Computed values

PET-OMat-S (machine-learned potential) predicts that W6CoIr [Pm-3] has a Voigt–Reuss–Hill shear modulus of 113.2 GPa, a Young's modulus (Voigt–Reuss–Hill average) of 299.2 GPa, a c11 of 523.2 GPa, a c12 of 157.8 GPa, a c44 of 81.31 GPa and a Γ-point frequency of the computational cell's topmost phonon branch of 256.9 cm-1.

MACE-MPA-0 (machine-learned potential) gives monoclinic Al7BSb4As4 [Pm] a Voigt–Reuss–Hill shear modulus of 24.54 GPa, a Young's modulus (Voigt–Reuss–Hill average) of 64.92 GPa, a Γ-point frequency of the computational cell's topmost phonon branch of 417.1 cm-1, a ΔE_mix vs. R3m B2SbAs and R3m Al2SbAs of 99.59 meV/atom, a Poisson's ratio (Voigt–Reuss–Hill average) of 0.323 and an empirical-model Hv of 3.706 GPa.